Computed values

am-InGaZnO4, In atom (bonded to 4 O and 1 H; to 4 O without the defect; 1.81 Å from the defect) at an O vacancy holding one H (charge -1; as H on metal; the missing O was bonded to 3 In and 1 Ga; nearest metals In at 1.6 Å, In at 1.8 Å, In at 2.2 Å, Zn at 3.5 Å and Ga at 3.6 Å)
functional: r²SCAN
remark: not checked against measurements; a learned potential made the glass; metals trap two of the electrons, and in HSE06 such forms are almost never as stable as charge +1; without the cell's charged background, about 0.2 eV higher per unit of positive charge; with the core hole its sign may differ
initial-state In 1s core-level shift (CLS) from the mean In binding energy in the defect-free film: -0.13 eV
initial-state In 1s core-level binding energy shift relative to the same atom in the defect-free structure: -0.01 eV